Calculated properties

Hf3TiV2Si4Ge2 (No. 25) / optB86b-vdW (remark: doubtful: it includes the strain energy of another functional's geometry) / formation energy referenced to the Cmmm phases of Ti2VSi2Ge and Hf2VSi2Ge: 8.246 meV per atom